Calculated properties

Bi2Ni2O7 (Fd-3m) by r²SCAN => shear modulus of elasticity 60 GPa, Young modulus 162 GPa
RbZn2VMoO8 (P21/c) by r2SCAN+U => shear modulus of elasticity 11 GPa, Young modulus 28 GPa
Li12HgCd5S12 (Cmm2) by r2SCAN+rVV10 => shear modulus of elasticity 23 GPa, Young modulus 60 GPa
Mg4ZrS5 (P63/mmc) by r²SCAN => shear modulus of elasticity 62 GPa, Young modulus 151 GPa
NaMg2Zr2N (P-3m1) by r²SCAN => shear modulus of elasticity 31 GPa, Young modulus 78 GPa
K2SbOF5 (P31) by r2SCAN+rVV10 => shear modulus of elasticity 16 GPa, Young modulus 41 GPa
Lu2Hf3N6 (C2/m) by r²SCAN => shear modulus of elasticity 139 GPa, Young modulus 335 GPa
α-cristobalite SiO2 (P41212) by r²SCAN => shear modulus of elasticity 43 GPa, Young modulus 65 GPa; vs expt.: shear modulus = 39.1 GPa (low cristobalite), Young's modulus = 65.2 GPa (low cristobalite)
Ru8Al3Ge4Si3 (P4mm) by r²SCAN => shear modulus of elasticity 115 GPa, Young modulus 292 GPa
CaSO3 (P63) by r²SCAN => shear modulus of elasticity 32 GPa, Young modulus 82 GPa
Na2SrAl2SiO4(PO4)2 (I41/acd) by r²SCAN => shear modulus of elasticity 87 GPa, Young modulus 217 GPa
Ta8N13 (Pmm2) by r²SCAN => shear modulus of elasticity 101 GPa, Young modulus 267 GPa